We ran r²SCAN on Ag₇Al₃(110) surface (Pmm2, no. 25) (7.1 Å film) and found that its mean nearest-neighbour distance is 2.761 Å, its slab thickness between the outermost nuclei is 4.829 Å and its shortest nearest-neighbor distance is 2.654 Å.

When Ga₂Ni₄Sr(101) surface (I4/mcm, no. 140) (13.1 Å film) is calculated with PBEsol, the specific surface energy is 1.4 J/m².

We ran r²SCAN on S₃Sc₂(001) surface (Fddd, no. 70) (21.8 Å film) and found that its computed band gap is 1.5 eV. When bulk S3Sc2 (Fddd) is measured, the band gap is 2.8 eV.

We ran PBEsol on the (101) surface of La2Y4Sn3O2 (I4/mmm) (4.6 Å film) and found that its mean density of states in a window of roughly ±0.2 eV centred on E_F is 0.903 states/eV per atom.

When lead incorporated on the tantalum sublattice (PbTa) in 1T-S₂Ta (1 in 18) is calculated with r2SCAN+D3(BJ), the length of lattice vector a is 3.411 Å, the lattice constant c is 5.875 Å, the average bond length at the dopant site (6 nearest neighbors) is 2.649 Å and the volumetric strain based on volume per atom is 1.969 %.

When gallium incorporated on the germanium sublattice (GaGe) in a sheet of Ge₂PtSe₂Te₂ (1 in 10) is calculated with N12-SX (remark: doubtful), the total magnetic moment per cell is 1 Bohr magnetons.

When a neutral N vacancy (site 2 of 4) in W2N3 (Cm) (30-atom cell) is calculated with r²SCAN, the average nearest-neighbor outward relaxation at the defect site is 0.036 Å and the displacement d_max of the most displaced host atom is 0.100 Å.

We ran PBEsol on CoCuSn₆ (R3̄, no. 148) and found that its bulk modulus K is 69 GPa.